First-principles data

## rhombohedral TlSnCl3 in R-3, No. 148
HSE06 results
calculated widest gap near the Fermi level: 4.218 eV
calculated gap between filled and empty levels: 4.218 eV

## hexagonal YGaO3 in P63cm, Au substituting for Ga, 1 in 6
HSE06 results
calculated widest gap near the Fermi level: 3.302 eV
calculated gap between filled and empty levels: 3.302 eV

## monoclinic CuFeI4 in C2, No. 5, Mn_{Fe}, 1 out of 6
LDA results
calculated widest gap near the Fermi level: 0.365 eV
calculated gap between filled and empty levels: 0.000 eV

## triclinic Sc2Bi3SbTe9 in P1, No. 1, V_{Bi}× (site 3 of 3), 30 atoms/cell
HSE06+D3(BJ) results
calculated widest gap near the Fermi level: 1.312 eV
calculated gap between filled and empty levels: 0.000 eV
largest spin moment on one atom: 0.257 μB

## rhombohedral Cd4Zn3S4Se3 in R3m, No. 160, P_{S} (site 3 of 4), 1 out of 12
B3PW91 results
remark: doubtful
calculated widest gap near the Fermi level: 1.555 eV
net spin moment of the cell: 0.000 μB
largest spin moment on one atom: 0.000 μB

## monoclinic Fe2TiO5 in C2/c, No. 15, Zr_{Ti}, 1 out of 4
HSE06 results
calculated widest gap near the Fermi level: 3.418 eV
calculated gap between filled and empty levels: 3.418 eV
net spin moment of the cell: 0.000 μB
largest spin moment on one atom: 4.035 μB
observed: undoped Fe2TiO5 (pseudobrookite, Cmcm): band gap = 2.3 eV (single crystal, approximate value)

## tetragonal MgHg2Zn2Se5 in I-4m2, No. 119
PBEsol+U results
calculated widest gap near the Fermi level: 0.411 eV
calculated gap between filled and empty levels: 0.411 eV

## LiNbO3-type ZnGeO3
B3LYP results
calculated widest gap near the Fermi level: 3.590 eV
calculated gap between filled and empty levels: 3.590 eV

## monoclinic Na3InP2O8 in C2/m, No. 12, V_{O}× (site 1 of 3), 42 atoms/cell
HSE06 results
calculated widest gap near the Fermi level: 4.431 eV
calculated gap between filled and empty levels: 4.431 eV

## double perovskite Rb2NaInF6
HSE06 results
calculated widest gap near the Fermi level: 7.694 eV
calculated gap between filled and empty levels: 7.694 eV

## GeF2 in P212121, Sn substituting for Ge, 12.5% Sn
HSE06 results
calculated widest gap near the Fermi level: 5.095 eV
calculated gap between filled and empty levels: 5.095 eV

## trigonal Na2SO3 in P-3, No. 147
LDA results
calculated widest gap near the Fermi level: 4.866 eV
calculated gap between filled and empty levels: 4.866 eV